{"formula": "KHf4N5", "sg": "R-3m", "xc": "r2SCAN+rVV10", "theoretical density [g cm⁻³]": 10.67, "energy above the convex hull of competing phases [meV per atom]": 23, "cohesive energy [eV/atom]": 6.95, "density of states at the Fermi level [per eV per atom]": 0.15}
{"formula": "NiRu2Al3", "sg": "Cmmm", "xc": "r²SCAN", "theoretical density [g cm⁻³]": 7.40, "energy above the convex hull of competing phases [meV per atom]": -16, "cohesive energy [eV/atom]": 5.45, "density of states at the Fermi level [per eV per atom]": 0.22}
{"formula": "Ta₂Si₂N₅", "sg": "P6₃/mmc, hexagonal", "xc": "r²SCAN", "theoretical density [g cm⁻³]": 8.37, "energy above the convex hull of competing phases [meV per atom]": 79, "cohesive energy [eV/atom]": 6.69, "density of states at the Fermi level [per eV per atom]": 0.24}
{"formula": "K2NiF4-type Ca2SiO4", "sg": "I4/mmm", "xc": "r²SCAN", "theoretical density [g cm⁻³]": 3.87, "energy above the convex hull of competing phases [meV per atom]": 157, "cohesive energy [eV/atom]": 6.04, "experimental value": "Ca2SiO4 (phase not stated): density = 2.97 g/cm³ (293 K, approximate)"}
{"formula": "NaNd2FeO6", "sg": "Cm", "xc": "r2SCAN+U", "theoretical density [g cm⁻³]": 5.06, "energy above the convex hull of competing phases [meV per atom]": 269}
{"formula": "CaGeOSe₂", "sg": "P2₁2₁2₁, orthorhombic", "xc": "r2SCAN+rVV10", "theoretical density [g cm⁻³]": 4.24, "energy above the convex hull of competing phases [meV per atom]": 25, "cohesive energy [eV/atom]": 4.49}
{"formula": "GaAlSb2", "sg": "P-4m2", "xc": "r²SCAN", "theoretical density [g cm⁻³]": 4.84, "energy above the convex hull of competing phases [meV per atom]": 3, "cohesive energy [eV/atom]": 3.13}
{"formula": "TbNb₄S₈", "sg": "P6₃/mmc, hexagonal", "xc": "r²SCAN", "theoretical density [g cm⁻³]": 4.84, "energy above the convex hull of competing phases [meV per atom]": -27, "density of states at the Fermi level [per eV per atom]": 0.30}
{"formula": "Zn₂ScTi₂TaO₁₀", "sg": "P2₁/c, monoclinic", "xc": "r²SCAN", "theoretical density [g cm⁻³]": 5.26, "cohesive energy [eV/atom]": 6.22}
{"formula": "Nb₆AlBi", "sg": "P4/mmm, tetragonal", "xc": "r²SCAN", "theoretical density [g cm⁻³]": 8.40, "cohesive energy [eV/atom]": 5.66, "density of states at the Fermi level [per eV per atom]": 0.66}
{"formula": "Ba₂YO₃", "sg": "P4/nmm, tetragonal", "xc": "r2SCAN+rVV10", "theoretical density [g cm⁻³]": 5.03, "energy above the convex hull of competing phases [meV per atom]": 23, "cohesive energy [eV/atom]": 5.94, "density of states at the Fermi level [per eV per atom]": 0.19}
{"formula": "MgFeAl₂Cr₂O₈", "sg": "Imm2, orthorhombic", "xc": "r²SCAN", "theoretical density [g cm⁻³]": 4.36, "energy above the convex hull of competing phases [meV per atom]": 18, "cohesive energy [eV/atom]": 5.78}
{"formula": "Sb₂TeSe₂", "sg": "P3̄c1, trigonal", "xc": "r2SCAN+D4", "theoretical density [g cm⁻³]": 5.78, "energy above the convex hull of competing phases [meV per atom]": 58}
{"formula": "C₁₆H₁₇O₂N", "sg": "P2₁, monoclinic", "xc": "r2SCAN+D4", "theoretical density [g cm⁻³]": 1.40, "energy above the convex hull of competing phases [meV per atom]": 176}
{"formula": "Mo₃Ge₂Si₄", "sg": "Fmmm, orthorhombic", "xc": "r²SCAN", "theoretical density [g cm⁻³]": 7.23, "energy above the convex hull of competing phases [meV per atom]": 43, "cohesive energy [eV/atom]": 5.14, "density of states at the Fermi level [per eV per atom]": 0.07}
{"formula": "La₂YSi₂", "sg": "P4/mbm, tetragonal", "xc": "r²SCAN", "theoretical density [g cm⁻³]": 5.19, "energy above the convex hull of competing phases [meV per atom]": -7, "cohesive energy [eV/atom]": 5.02, "density of states at the Fermi level [per eV per atom]": 0.62}
{"formula": "MgIr₂Ge", "sg": "Fm3̄m, cubic", "xc": "r²SCAN", "theoretical density [g cm⁻³]": 14.18, "energy above the convex hull of competing phases [meV per atom]": 78, "cohesive energy [eV/atom]": 5.30, "density of states at the Fermi level [per eV per atom]": 0.26}
{"formula": "Cu₄Te₅S", "sg": "Pmmn, orthorhombic", "xc": "r²SCAN", "theoretical density [g cm⁻³]": 6.57, "energy above the convex hull of competing phases [meV per atom]": 96, "cohesive energy [eV/atom]": 3.01, "density of states at the Fermi level [per eV per atom]": 0.56}
{"formula": "Mn₃B", "sg": "P4₂/n, tetragonal", "xc": "r²SCAN", "theoretical density [g cm⁻³]": 7.10, "energy above the convex hull of competing phases [meV per atom]": 69, "cohesive energy [eV/atom]": 4.13, "density of states at the Fermi level [per eV per atom]": 0.58}
{"formula": "MoFe₆Sb₄", "sg": "I4mm, tetragonal", "xc": "r²SCAN", "theoretical density [g cm⁻³]": 7.58, "energy above the convex hull of competing phases [meV per atom]": 221, "cohesive energy [eV/atom]": 3.76, "density of states at the Fermi level [per eV per atom]": 0.49}
{"formula": "LiZn4P11", "sg": "F-43m", "xc": "r²SCAN", "theoretical density [g cm⁻³]": 3.54, "energy above the convex hull of competing phases [meV per atom]": 379, "cohesive energy [eV/atom]": 2.76, "density of states at the Fermi level [per eV per atom]": 0.35}
{"formula": "SrIrO₄", "sg": "P2₁/c, monoclinic", "xc": "r²SCAN", "theoretical density [g cm⁻³]": 6.48, "cohesive energy [eV/atom]": 5.03}
{"formula": "Lu₂HfSnS₆", "sg": "Fdd2, orthorhombic", "xc": "r2SCAN+rVV10", "theoretical density [g cm⁻³]": 5.81, "energy above the convex hull of competing phases [meV per atom]": 83, "cohesive energy [eV/atom]": 5.52}
{"formula": "Y₂NF", "sg": "R3̄m, rhombohedral", "xc": "r²SCAN", "theoretical density [g cm⁻³]": 5.19, "cohesive energy [eV/atom]": 5.78, "density of states at the Fermi level [per eV per atom]": 0.22}